Simulation summary

We ran DFT-PBEsol on Ir2RuVO8 in #71 (remark: doubtful: the cell and its end members may not have kept one structure) and found that its energy of mixing ΔE_mix (reference states: RuIrO4 and VIrO4, both in space group Cmmm) is 2.153 meV atom⁻¹.